Ti2SnO6 (space group C222)
functional: r2SCAN
me*: 1.44 m_0

Pd3P2S8 (space group P-3m1), two-dimensional crystal, layer count 1
functional: PBE+D3(BJ)
me*: 1.74 m_0

ordered Cs0.5K0.5HF2 (space group I422)
functional: LDA
me*: 0.51 m_0

La2GaAlO6 (space group I4/m)
functional: PBEsol
me*: 0.61 m_0

Sn2HfS6 (space group C2/m)
functional: GLLB-SC
remark: doubtful
me*: 0.69 m_0

HfSi3O8 (space group Immm)
functional: PBEsol
me*: 0.81 m_0

ordered Sc0.4In0.4Al0.1Ga0.1N (space group Pm)
functional: PBEsol
remark: doubtful
me*: 0.48 m_0

Al6As5P (space group Cm)
functional: PBEsol
remark: doubtful
me*: 0.31 m_0

r-BN (space group R3m), sheet, 3 layers
functional: TPSS
me*: 0.49 m_0

SrMgHfTiO6 (space group Pmmm)
functional: PBEsol
me*: 0.43 m_0

ordered In0.5Ga0.5S (space group R3m), two-dimensional crystal, number of layers: 4
functional: LDA
me*: 0.20 m_0

stolzite (WPbO4)
functional: LAK
me*: 1.04 m_0

Ge5SiAsP5 (space group Cm)
functional: PBEsol+D3(BJ)
remark: doubtful
me*: 0.35 m_0

ZrGe2SiO8 (space group Pm)
functional: PBEsol
me*: 0.47 m_0

HgCd2S2Se (space group P3m1)
functional: GLLB-SC
me*: 0.08 m_0

ordered BiSbSe0.5Te2.5 (space group Pm)
functional: r2SCAN+D3(BJ)
me*: 0.16 m_0